First-principles data

r²SCAN gives trigonal Zr3C2N (P-3m1) a volume per atom of 12.8 Å^3/atom.